Simulation summary

When the neutral V<sub>Sr</sub> defect in intermetallic SrCa<sub>2</sub>Ag [No. 63] is calculated with DFT-r2SCAN, the change of the net moment by a vacancy is -3.07 μB.
When the neutral V<sub>N</sub> defect in magnesium beryllium nitride (MgBe<sub>2</sub>N<sub>2</sub>) [No. 164] is calculated with DFT-r2SCAN, the change of the net moment by a vacancy is 1 μB.
When the neutral V<sub>O</sub> defect in TiFeLaCaO<sub>6</sub> [No. 7] is calculated with DFT-r2SCAN, the change of the net moment by a vacancy is 0.47 μB.
When a neutral Ga vacancy in SrGa2Se4 [Cccm] is calculated with r²SCAN+rVV10, the change of the net moment by a vacancy is 1 μB.